Compound  Case  Method  Remark  Result
beta-Si3N4  Au substituting for Si (Au(Si)), charge state -3  r²SCAN  such values missed their lab check; the frozen core may make Si's shifts 10 to 20% too large  Si 2p initial-state CLS (binding-energy scale, perfect-crystal reference) of one atom at a distance of 2.5 Å from the defect centre -1.67 eV; Si 2p initial-state CLS (binding-energy scale, perfect-crystal reference) of one atom at a distance of 2.7 Å from the defect centre -1.75 eV; Si 2p initial-state CLS (binding-energy scale, perfect-crystal reference) of one atom at a distance of 2.8 Å from the defect centre -1.78 eV; Si 2p initial-state CLS (binding-energy scale, perfect-crystal reference) of one atom at a distance of 3.1 Å from the defect centre -1.93 eV; Si 2p initial-state CLS (binding-energy scale, perfect-crystal reference) of one atom at a distance of 3.2 Å from the defect centre -1.91 eV; Si 2p initial-state CLS (binding-energy scale, perfect-crystal reference) of one atom at a distance of 3.3 Å from the defect centre -1.97 eV
Zn-doped Ge (Fd-3m, 6.8×10²⁰ cm⁻³, 1.56 at.% substitutional Zn)  non-SOC calculation, ordered array of neutral impurities, host at its undoped r2SCAN lattice constants, conduction band edge defined at L  TASK on r2SCAN geometries  not checked against measurements  Fermi level penetration into the valence band (rigid bands of the pure host, same hole density) 0.543 eV; rigid-band DOS at EF of the host at the same p-type carrier concentration 4.4e+21 per eV per cm³